Calculated properties

compound	system	method	remark	activation energy (Ea) relative to the adsorbed reactant state [eV]
reaction IrCp(CO)2* → Ir(cyclo[CCHCHCHCH])(CO)2* + H* on Ir(111) precovered with 5.6 CO per nm²	supercell area of 1.61 nm²	optB88-vdW//rev-vdW-DF2	the same calculation in rev-vdW-DF2 missed its lab check on clean surfaces' barriers; an adsorbate's ring lies on the surface, and has nearly left its metal	0.75
HI(ads) → H(ads) + I(ads) over Rh(111) at 9.9 nm⁻² CO precoverage	supercell area of 1.01 nm²	r²SCAN+rVV10//rev-vdW-DF2	the same calculation in rev-vdW-DF2 missed its lab check on clean surfaces' barriers; the layer rearranges into a higher form than its reference, and a lower one may exist; the slab's lower magnetic state isn't used	0.56